Relaxed structures from a DFT study of Co(CO)4 adsorbed on Al/Co-terminated CoAl(110) precovered with 3.3 C2H5 per nm²

They can include metastable forms and reference structures, such as a clean host or a free molecule. Learned potentials proposed many of the starting structures, and made any amorphous part.

A slab (Al32C10Co33H15O4), relaxed in rev-vdW-DF2 with the first 32 atoms held:
94
Lattice="9.8332 0 0 -3.2777 9.2708 0 0 0 22.5" pbc="T T F"
Al 0 0 6
Co 2.458 0 6
Al 4.917 0 6
Co 7.375 0 6
Co -0.819 2.318 6
Al 1.639 2.318 6
Co 4.097 2.318 6
Al 6.555 2.318 6
Al -1.639 4.635 6
Co 0.819 4.635 6
Al 3.278 4.635 6
Co 5.736 4.635 6
Co -2.458 6.953 6
Al 0 6.953 6
Co 2.458 6.953 6
Al 4.917 6.953 6
Co 0.819 1.159 8.007
Al 3.278 1.159 8.007
Co 5.736 1.159 8.007
Al 8.194 1.159 8.007
Al 0 3.477 8.007
Co 2.458 3.477 8.007
Al 4.917 3.477 8.007
Co 7.375 3.477 8.007
Co -0.819 5.794 8.007
Al 1.639 5.794 8.007
Co 4.097 5.794 8.007
Al 6.555 5.794 8.007
Al -1.639 8.112 8.007
Co 0.819 8.112 8.007
Al 3.278 8.112 8.007
Co 5.736 8.112 8.007
Al 0.003 0.003 9.993
Co 2.48 0.002 10.022
Co 7.36 0.004 10.039
Co -0.813 2.328 9.977
Co 4.112 2.29 10.015
Al 6.567 2.333 10.011
Co 0.824 4.615 9.981
Al 3.279 4.63 9.994
Al 8.192 4.637 9.977
Co 5.729 4.655 9.998
Al -0.007 6.94 10.018
Co 7.349 6.949 9.995
Co 2.46 6.967 10.027
Al 1.663 2.297 10.06
Al 4.9 6.966 10.052
Al 1.643 9.267 10.056
Co 7.465 3.556 11.95
Co 0.761 1.004 12.028
Al 8.21 1.238 11.996
Al 0.125 3.389 12.026
Al 4.961 3.463 11.982
Co 2.57 3.587 12.033
Co -0.846 5.672 11.952
Co 4.023 5.742 12.011
Al 1.579 5.789 11.993
Al -1.613 8.043 11.994
Co 5.804 8.165 12.007
Co 5.814 1.26 12.108
Al 6.506 5.834 12.082
Co 0.746 8.033 12.121
Al 3.261 1.17 12.181
Al 3.281 8.097 12.173
C 7.753 4.975 13.637
C 9.439 0.3 13.66
C 3.58 4.353 13.687
H 4.012 5.462 13.693
H 5.746 8.46 13.686
H 7.81 3.869 13.842
H -1.004 5.299 13.789
C 6.069 1.619 13.872
C 0.529 7.691 13.912
H 8.533 0.849 14.026
H 4.46 3.795 14.09
Co 1.795 9.184 14.054
H 1.746 5.058 14.701
O 6.491 2.294 14.76
C 6.978 5.587 14.832
H 6.9 6.682 14.765
O 0.026 7.067 14.79
H -1.861 8.964 14.759
C 0.535 0.333 14.891
C 2.603 4.394 14.886
H 5.961 5.181 14.918
C 3.02 8.316 14.979
H 0.891 1.355 15.077
H 2.211 3.389 15.093
C 4.087 0.679 15.311
O 3.755 7.794 15.712
H 3.117 4.752 15.796
H 7.506 5.353 15.77
H 6.554 9.26 15.794
O 3.544 1.148 16.218

A slab (Al32C10Co33H15O4), relaxed in rev-vdW-DF2 with the first 32 atoms held:
94
Lattice="9.8332 0 0 -3.2777 9.2708 0 0 0 22.5" pbc="T T F"
Al 0 0 6
Co 2.458 0 6
Al 4.917 0 6
Co 7.375 0 6
Co -0.819 2.318 6
Al 1.639 2.318 6
Co 4.097 2.318 6
Al 6.555 2.318 6
Al -1.639 4.635 6
Co 0.819 4.635 6
Al 3.278 4.635 6
Co 5.736 4.635 6
Co -2.458 6.953 6
Al 0 6.953 6
Co 2.458 6.953 6
Al 4.917 6.953 6
Co 0.819 1.159 8.007
Al 3.278 1.159 8.007
Co 5.736 1.159 8.007
Al 8.194 1.159 8.007
Al 0 3.477 8.007
Co 2.458 3.477 8.007
Al 4.917 3.477 8.007
Co 7.375 3.477 8.007
Co -0.819 5.794 8.007
Al 1.639 5.794 8.007
Co 4.097 5.794 8.007
Al 6.555 5.794 8.007
Al -1.639 8.112 8.007
Co 0.819 8.112 8.007
Al 3.278 8.112 8.007
Co 5.736 8.112 8.007
Al 9.828 0.004 9.984
Co -0.821 2.328 9.992
Al 1.617 2.314 10.028
Co 4.079 2.329 10.002
Al 6.536 2.332 10.025
Al -1.637 4.641 9.996
Co 0.83 4.631 10.041
Al 3.266 4.643 10.031
Co 5.72 4.649 10.003
Co 2.466 6.945 10.04
Co -2.439 6.965 9.996
Al 4.914 6.975 10.027
Co -0.825 9.248 9.994
Al 1.635 9.267 9.995
Co 4.086 9.269 9.992
Al 0.012 6.945 10.065
Co 0.684 1.118 11.965
Co 5.616 1.142 11.984
Al 3.168 1.179 11.986
Al 8.071 1.245 11.98
Al 4.928 3.469 12.05
Co 7.351 3.594 11.983
Co -0.917 5.746 11.998
Al 6.501 5.891 11.994
Co 0.832 8.221 11.998
Co 5.728 8.254 11.964
Al -0.015 3.45 12.095
Co 2.432 3.454 12.075
Co 4.108 5.83 12.069
Al -1.605 8.088 12.115
Al 3.296 8.137 12.095
Al 1.588 5.831 12.16
C -1.299 4.236 13.669
C -2.84 8.962 13.657
C 2.125 9.085 13.671
H 0.386 0.811 13.828
H 5.212 0.936 13.772
C 2.733 2.953 13.81
H 7.413 4.037 13.768
C 4.698 5.701 13.798
H 5.921 8.636 13.829
H -1.252 5.345 13.888
H 1.096 8.666 13.888
Co 2.956 4.876 14.117
O 2.812 1.996 14.539
O 5.646 5.937 14.507
C 1.579 5.84 14.694
H -2.004 7.287 14.833
C -2.019 8.385 14.838
H -0.981 8.747 14.833
H 7.191 0.149 14.88
H 8.827 2.436 14.873
C -0.677 3.487 14.874
H 0.422 3.49 14.885
H 3.417 7.715 14.876
C 3.041 8.748 14.874
O 0.824 6.374 15.405
C 3.527 4.481 15.723
H -1.015 3.946 15.818
H -2.47 8.702 15.794
H 2.493 8.899 15.818
O 3.881 4.24 16.793

A slab (Al32C10Co33H15O4, net moment 1.3 μB), relaxed in rev-vdW-DF2 with the first 32 atoms held:
94
Lattice="9.8332 0 0 -3.2777 9.2708 0 0 0 22.5" pbc="T T F"
Al 0 0 6
Co 2.458 0 6
Al 4.917 0 6
Co 7.375 0 6
Co -0.819 2.318 6
Al 1.639 2.318 6
Co 4.097 2.318 6
Al 6.555 2.318 6
Al -1.639 4.635 6
Co 0.819 4.635 6
Al 3.278 4.635 6
Co 5.736 4.635 6
Co -2.458 6.953 6
Al 0 6.953 6
Co 2.458 6.953 6
Al 4.917 6.953 6
Co 0.819 1.159 8.007
Al 3.278 1.159 8.007
Co 5.736 1.159 8.007
Al 8.194 1.159 8.007
Al 0 3.477 8.007
Co 2.458 3.477 8.007
Al 4.917 3.477 8.007
Co 7.375 3.477 8.007
Co -0.819 5.794 8.007
Al 1.639 5.794 8.007
Co 4.097 5.794 8.007
Al 6.555 5.794 8.007
Al -1.639 8.112 8.007
Co 0.819 8.112 8.007
Al 3.278 8.112 8.007
Co 5.736 8.112 8.007
Al 0.006 0.002 10.017
Co 2.473 0.001 10.04
Co 7.365 0.005 10.041
Co -0.797 2.312 9.997
Co 4.115 2.294 10.003
Al 6.573 2.333 10.007
Co 0.826 4.613 9.978
Al 3.28 4.635 9.988
Al 8.194 4.634 9.975
Co 5.731 4.655 9.993
Al -0.007 6.934 10.012
Co 7.344 6.946 9.989
Co 2.457 6.968 10.027
Al 4.9 6.968 10.049
Al 1.648 9.267 10.044
Al 1.666 2.296 10.067
Co 7.465 3.55 11.949
Co -0.848 5.671 11.949
Al 8.2 1.223 11.995
Al 0.117 3.424 12.017
Al 4.961 3.473 11.973
Co 2.566 3.591 12.013
Co 4.021 5.748 12.007
Al 1.576 5.791 11.995
Al -1.627 8.015 11.964
Co 5.796 8.152 12.03
Al 3.341 1.183 12.112
Co 5.825 1.271 12.098
Al 6.504 5.82 12.075
Co 0.727 8.031 12.111
Co 0.813 1.052 12.192
Al 3.256 8.099 12.165
C 7.745 4.97 13.638
C 9.284 0.251 13.656
C 3.549 4.359 13.686
H 4.009 5.458 13.688
H 1.546 1.111 13.847
H 7.813 3.866 13.843
H -1.015 5.305 13.788
H 5.781 8.39 13.783
C 6.083 1.616 13.859
C 0.44 7.747 13.896
Co 1.739 9.22 14.039
H 8.412 0.735 14.137
H 4.413 3.787 14.102
C 0.692 0.613 14.456
H 1.728 5.135 14.672
O 6.53 2.266 14.755
C 6.965 5.572 14.834
H 6.868 6.666 14.766
O -0.107 7.168 14.78
C 2.56 4.443 14.873
H 5.955 5.149 14.922
H -2.102 9.01 14.915
C 2.924 8.325 14.992
H 2.128 3.455 15.084
H 0.48 1.369 15.226
C 4.016 0.755 15.252
O 3.626 7.778 15.739
H 3.071 4.791 15.787
H 7.499 5.35 15.772
O 3.446 1.242 16.136

A slab (Al32C10Co33H15O4, net moment 1.2 μB), relaxed in rev-vdW-DF2 with the first 32 atoms held:
94
Lattice="9.8332 0 0 -3.2777 9.2708 0 0 0 22.5" pbc="T T F"
Al 0 0 6
Co 2.458 0 6
Al 4.917 0 6
Co 7.375 0 6
Co -0.819 2.318 6
Al 1.639 2.318 6
Co 4.097 2.318 6
Al 6.555 2.318 6
Al -1.639 4.635 6
Co 0.819 4.635 6
Al 3.278 4.635 6
Co 5.736 4.635 6
Co -2.458 6.953 6
Al 0 6.953 6
Co 2.458 6.953 6
Al 4.917 6.953 6
Co 0.819 1.159 8.007
Al 3.278 1.159 8.007
Co 5.736 1.159 8.007
Al 8.194 1.159 8.007
Al 0 3.477 8.007
Co 2.458 3.477 8.007
Al 4.917 3.477 8.007
Co 7.375 3.477 8.007
Co -0.819 5.794 8.007
Al 1.639 5.794 8.007
Co 4.097 5.794 8.007
Al 6.555 5.794 8.007
Al -1.639 8.112 8.007
Co 0.819 8.112 8.007
Al 3.278 8.112 8.007
Co 5.736 8.112 8.007
Al 4.917 0.007 10.016
Co 7.362 0.021 9.997
Al 1.623 2.305 10.011
Co 4.093 2.332 10.039
Co 8.991 2.317 9.978
Co 0.834 4.639 10.027
Al 3.27 4.643 10.043
Co 5.707 4.645 10.003
Al 8.193 4.637 9.988
Al 0.02 6.942 10.048
Co 2.466 6.946 10.04
Co -2.438 6.955 9.994
Al 4.925 6.974 10.007
Co -0.815 9.24 9.988
Al 6.554 9.27 9.975
Al 6.526 2.337 10.066
Co 0.715 1.09 11.948
Co 5.776 8.221 11.949
Al 3.183 1.138 11.963
Al 8.109 1.251 12.017
Al 0.018 3.416 11.995
Co 7.447 3.616 12.013
Co -0.837 5.707 12.005
Al 6.537 5.834 11.974
Al 3.337 8.139 11.993
Co 0.84 8.183 12.03
Co 2.412 3.362 12.11
Al 4.917 3.545 12.11
Co 4.173 5.915 12.098
Al -1.595 8.073 12.074
Co 5.641 1.119 12.191
Al 1.634 5.77 12.165
C -2.807 8.958 13.638
C 7.838 4.808 13.681
H -1.105 5.599 13.685
C 2.059 8.839 13.655
H 0.423 0.809 13.791
H 5.463 1.833 13.835
H 1.066 8.251 13.785
H 5.963 8.647 13.839
C 2.234 3 13.895
C 4.411 6.274 13.859
Co 3.191 4.715 14.038
H 7.014 5.441 14.093
H 2.81 8.181 14.134
C 5.268 0.863 14.447
H -0.677 3.342 14.682
O 1.866 2.295 14.78
O 4.874 6.911 14.755
C -1.979 8.426 14.835
H -0.925 8.736 14.784
H 4.281 1.037 14.899
C 8.231 3.905 14.876
H -2.005 7.329 14.905
C 1.951 5.539 14.985
H 7.435 3.178 15.086
H 6.047 0.918 15.221
C 4.276 4.041 15.258
O 1.2 6.022 15.729
H -1.444 4.507 15.788
H -2.392 8.825 15.776
O 4.921 3.665 16.145

A slab (Al32C6Co32H15), relaxed in rev-vdW-DF2 with the first 32 atoms held:
85
Lattice="9.8332 0 0 -3.2777 9.2708 0 0 0 22.5" pbc="T T F"
Al 0 0 6
Co 2.458 0 6
Al 4.917 0 6
Co 7.375 0 6
Co -0.819 2.318 6
Al 1.639 2.318 6
Co 4.097 2.318 6
Al 6.555 2.318 6
Al -1.639 4.635 6
Co 0.819 4.635 6
Al 3.278 4.635 6
Co 5.736 4.635 6
Co -2.458 6.953 6
Al 0 6.953 6
Co 2.458 6.953 6
Al 4.917 6.953 6
Co 0.819 1.159 8.007
Al 3.278 1.159 8.007
Co 5.736 1.159 8.007
Al 8.194 1.159 8.007
Al 0 3.477 8.007
Co 2.458 3.477 8.007
Al 4.917 3.477 8.007
Co 7.375 3.477 8.007
Co -0.819 5.794 8.007
Al 1.639 5.794 8.007
Co 4.097 5.794 8.007
Al 6.555 5.794 8.007
Al -1.639 8.112 8.007
Co 0.819 8.112 8.007
Al 3.278 8.112 8.007
Co 5.736 8.112 8.007
Co 2.454 0.012 9.995
Co 4.092 2.314 9.984
Al 6.559 2.319 10.027
Co 9.011 2.321 9.997
Co 0.824 4.626 9.999
Al 3.281 4.634 10.008
Co 5.731 4.645 10.011
Al 8.193 4.634 10.008
Al 0.001 6.948 10.03
Co 2.475 6.947 10.001
Co 7.362 6.95 10.011
Al -3.274 9.269 10.007
Al 1.643 9.27 9.988
Co 4.112 9.265 10.004
Al 1.652 2.306 10.07
Al 4.913 6.957 10.066
Co 5.702 1.088 11.931
Co 0.871 8.181 11.937
Al 0.123 3.383 12.033
Al 4.989 3.383 12.02
Co 7.452 3.539 12.017
Co -0.841 5.682 12.018
Co 4.035 5.72 12.039
Al 1.561 5.864 12.043
Al -1.53 8.044 12.031
Co 5.834 8.162 12.031
Co 0.732 0.99 12.051
Al 3.234 1.198 12.129
Al 8.127 1.223 12.052
Co 2.568 3.629 12.052
Al 6.513 5.822 12.088
Al 3.317 8.09 12.122
C 9.543 0.275 13.721
C 3.487 4.387 13.742
C 7.764 4.946 13.677
H 4.022 5.444 13.734
H 5.807 8.458 13.732
H -0.985 5.279 13.825
H 7.834 3.828 13.866
H 8.665 0.847 14.115
H 4.306 3.756 14.162
H 1.702 5.283 14.684
H -1.723 8.861 14.724
H 6.867 6.63 14.801
C 0.696 0.253 14.911
C 2.482 4.537 14.906
H 5.971 5.106 14.95
C 6.979 5.538 14.872
H 1.102 1.259 15.089
H 1.976 3.58 15.1
H 2.991 4.851 15.835
H 7.506 5.32 15.817
H -3.083 9.188 15.837
